{"compound": "SnCaLi", "space_group": "P6̄m2", "method": "PBEsol", "density of electronic states g(E) within roughly 0.2 eV on either side of the Fermi level [states/eV per atom]": 0.402}
{"compound": "InCuAgIr", "space_group": "Pmmm", "system": "under biaxial strain of -2.25% in the (001) plane, other dimensions fixed", "method": "r2SCAN", "density of electronic states g(E) within roughly 0.2 eV on either side of the Fermi level [states/eV per atom]": 0.239, "⟨vF⟩ [10⁵ m/s]": 7.501, "strain energy per atom [meV per atom]": 21.22, "average in-plane stress (tensile positive) [GPa]": -9.971}
{"compound": "SnTaTiS₆", "space_group": "P3m1", "system": "pressurized to 4 GPa", "method": "MS2", "density of electronic states g(E) within roughly 0.2 eV on either side of the Fermi level [states/eV per atom]": 0.242}
{"compound": "Cr₃Ge", "space_group": "Pm3̄m", "method": "PBE+rVV10L", "density of electronic states g(E) within roughly 0.2 eV on either side of the Fermi level [states/eV per atom]": 1.403, "⟨vF⟩ [10⁵ m/s]": 2.331}
{"compound": "PdRuGe", "space_group": "P4/nmm", "system": "(001) in-plane biaxial strain of +3%", "method": "TPSS", "density of electronic states g(E) within roughly 0.2 eV on either side of the Fermi level [states/eV per atom]": 1.127, "spin polarisation of the electronic states near the Fermi level [%]": -8.79, "largest local spin magnetic moment μ_spin [μB]": 0.443}
{"compound": "SnVS₄", "space_group": "Cmmm", "method": "rSCAN", "density of electronic states g(E) within roughly 0.2 eV on either side of the Fermi level [states/eV per atom]": 0.290, "spin polarisation of the electronic states near the Fermi level [%]": 69.21, "largest local spin magnetic moment μ_spin [μB]": 1.324}
{"compound": "Al₂RuCo", "space_group": "P4/mmm", "system": "+3% strain along the [001] axis, no transverse cell relaxation", "method": "WC", "density of electronic states g(E) within roughly 0.2 eV on either side of the Fermi level [states/eV per atom]": 0.545, "⟨vF⟩ [10⁵ m/s]": 4.017}
{"compound": "ReNbS₄", "space_group": "P6̄m2", "system": "pressurized to 2 GPa", "method": "LDA", "density of electronic states g(E) within roughly 0.2 eV on either side of the Fermi level [states/eV per atom]": 0.739}